DFT results

crystal  space group  case  functional  remark  result
a-SiO₂ slab with 4.1 surface OH per nm²  -  reaction O-H* + Ru(EtCp)2 → O-Ru(EtCp)* + EtCpH (Ru(EtCp)2 = bis(ethylcyclopentadienyl)ruthenium) at a full inhibitor layer of butyltrihydroxysilane (bound by Si(nBu)(OH)3 + H* → SiC4H11O2* + H2O; 2.8 per nm²), 10 Pa gas pressure, 1.45 nm² cell  transition-state theory on ωB97M-V//r2SCAN+rVV10  not checked against measurements; from a constrained structure, not a true saddle; one patch of a glass that a learned potential made; the slab has a lower form; with estimated vibrations  log₁₀ of the net reaction rate per surface site (s⁻¹) at 150 °C, side reactions ignored -30.6; log₁₀ of the net reaction rate per surface site (s⁻¹) at 250 °C, side reactions ignored -25.4; log₁₀ of the net reaction rate per surface site (s⁻¹) at 350 °C, side reactions ignored -21.8
strontium and molybdenum co-doped tetragonal-phase ZrO₂ (P42/nmc), at 6.25% and 6.25% of cation sites, respectively  -  stress-free, Zr₂₈Sr₂Mo₂O₆₄ SQS supercell, one configuration  r2SCAN+rVV10  -  average transverse effective charge Z*T of Sr 2.60 e; average transverse effective charge Z*T of Zr 5.46 e; average transverse effective charge Z*T of Mo 5.86 e; average transverse effective charge Z*T of O -2.65 e
β-Ga₂O₃  -  N interstitial, M_tot = 2 μ_B at q = +1, M_tot = 1 μ_B at q = 0, metastable state at q = +1  DD-r2SCAN  such barriers missed their lab check, and real ones can be far lower  classical electron capture barrier at charge +1 from the configuration coordinate diagram 0.17 eV; Marcus barrier height for electron trapping at the defect with charge +1 0.22 eV
the reaction Al(N(CH3)2)3* + ScCp2Cl* → Al(N(CH3)2)3Cl* + ScCp2* on Al/Sc-terminated Al3Sc(111)  -  -  RPBE//rev-vdW-DF2  this method puts whole depositions too far uphill  reaction energy at infinite separation of the adsorbed species 0.75 eV
InAs  -  Sn-on-In substitution, 1E20 defects/cc, defect charge +1, free-carrier scattering off  HSE06 (partly with r2SCAN force constants) + T-matrix and Boltzmann transport  the same calculation in r2SCAN missed its lab check on dopants that give free carriers; the defect's scattering is probably a little low  mean phonon-defect scattering rate τ⁻¹ at a frequency of 0.5 THz 0.0047 ns⁻¹; mean phonon-defect scattering rate τ⁻¹ at a frequency of 1 THz 0.13 ns⁻¹; mean phonon-defect scattering rate τ⁻¹ at a frequency of 1.5 THz 4.3 ns⁻¹; mean phonon-defect scattering rate τ⁻¹ at a frequency of 2 THz 12 ns⁻¹
gaseous AlCl(OH)2  -  name: chlorodihydroxoaluminium  ωB97M-V without VV10//ωB97X-D3(BJ)  not checked against measurements  static isotropic electronic polarizability α_iso 6.61 Å^3
reaction CO2* → CO* + O* on Al/Ni-terminated NiAl(110) precovered with 8.5 CO per nm²  -  supercell area of 0.94 nm²  optB88-vdW//rev-vdW-DF2  the same calculation in rev-vdW-DF2 missed its lab check on clean surfaces' barriers; the surface itself rearranges; it binds differently on the clean surface  transition-state energy relative to that on the clean surface, both referenced to the gas phase 0.68 eV
hexagonal GaN  P6₃mc, #186  B4 structure, uniaxial strain εzz with z ⊥ (101̄0), εxx = εyy = 0  r2SCAN  -  E_strain at tensile strain ε = 1.2% 1.7 meV/atom; E_strain at tensile strain ε = 3% 11.0 meV/atom; E_strain at tensile strain ε = 6% 42.7 meV/atom; E_strain at tensile strain ε = 9% 92.4 meV/atom; E_strain at tensile strain ε = 12% 156.8 meV/atom; E_strain at tensile strain ε = 15% 231.8 meV/atom
a free-standing (100) film of 8 cation layers cut from cubic (Fm-3m) ZrO2  -  bare, held to its symmetry  one-shot HSE06 on r2SCAN+rVV10 orbitals and geometries  not checked against measurements; keeps its phase only while its symmetry is held  surface energy per unit area (mean of both faces) 2.29 J m-2; energy with respect to the bulk monoclinic (P21/c) phase 634.5 meV per cation
4H-SiC  P63mc  Zn on Si's site, 4H polytype, hexagonal (h) Si site, charge -2  HSE06  from a small supercell, whose images affect the defect strongly  d_Zn–C (3 nearest C) 2.02 angstrom; spring constant along the Zn–C axis for each of the 3 nearest C atoms 7.1 eV/Å²; separation between zinc and its 4th closest neighboring carbon atom 2.04 angstrom; Zn–C stretching force constant for the 4th nearest C atom 6.3 eV/Å²
diamond-structure Si (Fd-3m) in which Bi replaces 0.781% of the atoms (N_Bi = 3.9×10²⁰ cm⁻³)  -  periodic charge-neutral doping, pristine r2SCAN lattice constants, SOC not included  HSE06 on r2SCAN geometries  not checked against measurements  shift of the valence band maximum on doping, referenced to the host atomic cores -0.012 eV; spectral weight retained by the valence band edge 99 %; projection of the VBM state onto Bi 1.6 %; CBM shift upon doping, with host-core alignment -0.057 eV; spectral weight retained by the conduction band edge 94 %; Bi character of the CBM 3.7 %
CHNH₂(a) → CHNH(a) + H(a) on CoSi₂(110)-Co/Si  -  -  r2SCAN+rVV10//rev-vdW-DF2  the same calculation in rev-vdW-DF2 missed its lab check  activation energy from the adsorbed reactant 0.98 eV
aqueous cleavage of the Si-H bond of Si(SiH3)3-H (a cluster model of silicon) by F⁻ with NH4⁺  -  associative route in 1 M pre-associated etchant with 3 extra explicit solvent waters  ωB97M-V/SMD//B3LYP-D4  this method missed its lab check  gas-phase electronic energy component of the Gibbs free energy of activation at 25 °C 31.8 kJ/mol; continuum solvation correction ΔΔG_solv to the free-energy barrier at 25 °C 29.7 kJ/mol; ΔZPE‡ at 25 °C -7.6 kJ/mol; thermal enthalpy contribution to ΔG‡ at 25 °C 4.4 kJ/mol; −TΔS‡ at 25 °C 42.1 kJ/mol
Tl interstitial in a-SiO₂  -  defect charge 0, energetically preferred site of each cell, arithmetic mean over cells  r2SCAN  not checked against measurements; a learned potential made the glass  dissolution energy relative to bulk Tl 1.76 eV; solution energy relative to an isolated Tl atom -0.32 eV
amorphous In-Ga-Zn oxide (In:Ga:Zn = 5:1:6)  -  17 O atoms (those within 4 Å of the defect) at an O vacancy holding one H (charge -1; as H on metal; the missing O was bonded to 1 In, 1 Ga and 1 Zn; nearest metals In at 1.7 Å, In at 2.0 Å, In at 2.3 Å, Zn at 2.3 Å and Zn at 3.7 Å)  r2SCAN  not checked against measurements; a learned potential made the glass; the structure isn't a minimum in HSE06; metals trap two of the electrons, and in HSE06 such forms are almost never as stable as charge +1; without the cell's charged background, about 0.2 eV higher per unit of positive charge  initial-state contribution to the mean oxygen 1s binding-energy shift from the same atoms in the absence of the defect -0.04 eV
low-density a-InGaZnO₄ (ρ = 5.24 g/cm³)  -  O atom (bonded to 1 In, 1 Ga and 2 Zn; 3.99 Å from the defect) at interstitial H (charge -1; as a hydroxyl; nearest metals Zn at 2.5 Å, In at 2.7 Å, Zn at 2.7 Å, Ga at 3.0 Å and Zn at 3.2 Å)  r2SCAN  not checked against measurements; a learned potential made the glass; metals trap two of the electrons, and in HSE06 such forms are almost never as stable as charge +1; includes a lasting rearrangement of the glass; without the cell's charged background, about 0.2 eV higher per unit of positive charge; with the core hole its sign may differ  initial-state O 1s core-level shift (CLS) from the mean O binding energy in the defect-free film 0.14 eV; change in the atom's initial-state O 1s binding energy on introducing the defect -0.16 eV
Y₃Al₅O₁₂ garnet  -  P interstitial  r2SCAN  the guest may have taken a host atom's site  minimum P–Al interatomic distance in charge state -3 2.19 angstrom
zinc-blende AlAs  F-43m  interstitial Ni, neutral  PBEsol  rough, as an atom is too loosely held to be harmonic  Ni self-force constant along the softest principal axis 1.2 eV/Å²; intermediate principal value of the onsite force-constant tensor Φii of the nickel atom 5.4 eV/Å²; on-site spring constant k_max of nickel in the direction of greatest stiffness 5.4 eV/Å²
gaseous PdO2  -  name: palladium dioxide  ωB97M-V//ωB97X-D3(BJ)  a ground state's spin is unsure; spin-contaminated  ΔE_relax (cation, neutral geometry → cation geometry) -0.03 eV
Al adatom on Al/Mo-terminated A15 Mo3Al(100)  -  unreconstructed surface, lowest-energy termination  PBEsol  the same calculation in r2SCAN missed its lab check on pure metals' adatoms; this ideal face wouldn't be stable in equilibrium  diffusion barrier along the slower of two orthogonal surface directions 1.37 eV; Em (faster of two perpendicular surface axes) 1.18 eV
thermal ALD of RhSi on Si-terminated MnP-type RhSi(011) (axes b < a < c) from RhCp(CO)2, then Si2H6  -  doses: 10 Pa for 2 s then 100 Pa for 10 s, with 5 s purges  a mean-field microkinetic model on rev-vdW-DF2 (worse than guessing on published processes)  this model missed its lab check; the model has no sink for the precursor's carbon, so any that stays limits growth; self-limited growth, with solid SiC favoured  net Rh GPC at 300 °C 2.0 atoms/nm²; net Si GPC at 300 °C 2.7 atoms/nm²
adsorbate-free W(110) paired with AlN(0001) bearing one NH₂ or NH₃ on each surface Al atom in a 3:1 ratio  -  initial uptake of tetrakis(dimethylamido)hafnium after the inhibitor acetic acid (100 Pa; a layer with a one-molecule gap in each cell wherever it stays), precursor supplied at 10 Pa  transition-state theory on rev-vdW-DF2//r2SCAN+rVV10 (no better than guessing on published processes)  this method missed its lab check on sticking probabilities; first steps on ideal surfaces, not a film's selectivity; this approach missed its lab check on selectivity; uptake on W(110) is rough  log10[uptake rate on W(110) / uptake rate on AlN] at 150 °C -20.7; log10[uptake rate on W(110) / uptake rate on AlN] at 250 °C -17.2; log10[uptake rate on W(110) / uptake rate on AlN] at 350 °C -14.8
initially clean Ag(111) after adsorption of 1.2 Cl atoms per nm²  -  0.86 nm² supercell  r2SCAN+rVV10  from a provisional projection  ICOHP_avg(Cl–Ag) for fcc-hollow Cl adatoms each bound to 3 Ag -0.89 eV; mean ICOBI per Cl–Ag bond for Cl adsorbed in an fcc hollow and coordinated to 3 Ag 0.14
reaction Mo(cyclo[CCHCHCHCHCH])* → Mo* + cyclo[CCHCHCHCHCH]* on Si-terminated tetragonal MoSi2(112)  -  -  optB88-vdW//rev-vdW-DF2  the same calculation in rev-vdW-DF2 missed its lab check; DFT didn't follow the whole path  activation energy from the adsorbed reactant 1.62 eV
TaSi2  P6222  Cu on Si's site, rich limits set by the pure elements or spontaneous vacancies, ignoring other compounds  RPBE on r2SCAN geometries  not checked against measurements  solution energy of Cu under Ta-rich conditions, relative to bulk Cu 0.02 eV; solution energy of Cu under Si-rich conditions, relative to bulk Cu 0.68 eV
an O vacancy with added N near the interface of amorphous SiO2 on amorphous InGaZnO4  -  1.3 Å into the amorphous InGaZnO4 from interface 1  HISS  one site in one model; a lower structure may be missing; the passivant doesn't stay bonded at the defect; includes a wider rearrangement of the stack; an unsure charge correction; not checked against measurements  energy released on binding a free N atom, with the Fermi level at the valence-band maximum of amorphous InGaZnO₄ 5.62 eV; N binding energy with EF at midgap of a-InGaZnO₄ (free-atom reference, positive = bound) 2.07 eV
amorphous Ga-Zn oxide (Ga:Zn = 1:2)  -  O atom (bonded to 2 Ga and 2 Zn; 3.14 Å from the defect) at an O vacancy (charge 0; the missing O was bonded to 2 Ga and 1 Zn; nearest metals Ga at 1.5 Å, Ga at 1.6 Å, Zn at 2.0 Å, Zn at 2.7 Å and Zn at 3.6 Å)  LAK on r2SCAN geometries  such values missed their lab check; a learned potential made the glass; the sign means little, as η is near 1  NQCC C_Q for ¹⁷O -1.41 MHz
hexagonal Ru  P6₃/mmc, #194  Re_Ru at the (101̄2) CTB  r2SCAN  -  Re Bader charge, tighter site in the fault plane 0.36 e; Re nearest-neighbour distance at the tighter fault-plane site 2.527 angstrom; Bader charge on Re in the bulk-like region far from the fault 0.35 e; nearest-neighbor distance of Re far from the fault 2.635 angstrom; defect relaxation volume away from the fault, in the bulk-like region 1.1 Å^3
2H-WS₂ (P63/mmc) with 12.5% of the W atoms replaced by Nb (2.3×10²¹ cm⁻³)  -  bulk layered material, ordered neutral dopants, lattice constants fixed at pristine r2SCAN+rVV10 values, SOC neglected  r2SCAN on r2SCAN+rVV10 geometries  not checked against measurements  energy of the conduction valley at 0.25 of the way from K to H relative to the band edge (undoped host) 0.168 eV
hydroxylated monoclinic HfO₂(1̄11) surface (2.3 terminal OH/nm², 2.3 bridging OH/nm²)  -  Hf atom (in C12H15HfO; bonded to O and 10 C, and to O of the surface) of the adsorbed product of the step O-Hf(MeCp)2(OMe)* + H2O → O-Hf(MeCp)2(OH)* + MeOH (earlier: Hf(MeCp)2Me(OMe) binds at O-H and loses Me as CH4), coverage = 0.76/nm2  r2SCAN+rVV10  the product may have lower forms  bonded Hf–O distance 2.10 angstrom; minimum Hf–C bond length 2.49 angstrom; longest Hf–C bond 2.59 angstrom; Hf–O bond length to the surface 1.94 angstrom; height above the topmost non-hydrogen atom of the adsorbate-free surface 1.6 angstrom
two-atom system of uncharged H and Pb in free space  -  spin treatment: unrestricted, state: lowest found  scalar-relativistic r2SCAN  -  ⟨S²⟩(R = 0.3 Å) 3.75; ⟨S²⟩(R = 0.35 Å) 3.75; ⟨S²⟩(R = 0.4 Å) 3.75; ⟨S²⟩(R = 0.45 Å) 3.75; ⟨S²⟩(R = 0.5 Å) 3.75; ⟨S²⟩(R = 0.6 Å) 3.75
amorphous indium zinc oxide with an atomic In:Zn ratio of 1:3  -  O atom (bonded to 2 In and 2 Zn; 3.68 Å from the defect) at an O vacancy holding one H (charge -1; as H on metal; the missing O was bonded to 1 In and 3 Zn; nearest metals Zn at 1.5 Å, Zn at 2.0 Å, Zn at 2.1 Å, In at 2.1 Å and In at 3.5 Å)  r2SCAN  such values missed their lab check; a learned potential made the glass; it may ionize in a larger cell; metals trap two of the electrons, and in HSE06 such forms are almost never as stable as charge +1; the sign means little, as η is near 1  NQCC C_Q for ¹⁷O -1.94 MHz; quadrupole asymmetry parameter η 0.92